Simulation summary

Calculations on S_O-Vac_Zn in wurtzite zinc(II) oxide (P63mc) (charge -1, spin 1/2, about Cs symmetry, nucleus: O with 4 Zn at 1.96 to 1.98 Å, 3.48 Å from the atom with the most spin, mean of 2 alike) with DD-PBE0 on HSE06 geometries (remark: this charge is never the stable one) yield an isotropic part of the ¹⁷O hyperfine tensor of -2.45 MHz, an A_dip(¹⁷O) (A∥ = A_iso + 2A_dip) of -2.72 MHz, a ¹⁷O C_Q of -0.48 MHz and an integrated spin magnetization in the atom's Voronoi volume of 0.015 electrons. Calculations on Hf0.5Zr0.5O2 in the monoclinic P21/c phase with cation-site fractions of 6.25% La and 6.25% Gd and a compensating O-site vacancy fraction of 3.12% (stress-free, one quasi-random Hf14Zr14La2Gd2O62 cell) with r²SCAN+rVV10 yield an average Born effective charge of La of 4.26 e, an average Born effective charge of Hf of 5.15 e, an average Born effective charge of Zr of 5.19 e, an average Born effective charge of Gd of 4.05 e and an average Born effective charge of O of -2.60 e. Calculations on the reaction Cu(hfac)(cod)(g) + 2 Al(C2H5)3(g) → CuAl(s) + Al(C2H5)2(hfac)(g) + cod(g) + 2 C2H4(g) + 2 C2H6(g) (cod: 1,5-cyclooctadiene, hfac: hexafluoroacetylacetonate) with optB88-vdW//rev-vdW-DF2 (remark: this method missed its lab check, putting depositions too far uphill) yield a ΔE_el for the reaction of -2.04 eV, a Gibbs free energy of reaction at 200 °C and 1 bar partial pressure of each gas of -3.86 eV, a Gibbs free energy of reaction at 300 °C and 1 bar partial pressure of each gas of -4.22 eV and a Gibbs free energy of reaction at 400 °C and 1 bar partial pressure of each gas of -4.57 eV. Calculations on Mn_Hf in ordered Hf0.5Zr0.5O2 (Pc) (polar orthorhombic phase, Hf and Zr in alternate (001) planes, charge 0, spin 3/2, about C1 symmetry) with DD-PBE0 on HSE06 geometries yield a total spin-up minus spin-down population of the Hf atoms of 0.01 electrons, a total spin-up minus spin-down population of the Mn atoms of 3.03 electrons, a total spin-up minus spin-down population of the O atoms of -0.06 electrons and a total spin-up minus spin-down population of the Zr atoms of 0.02 electrons.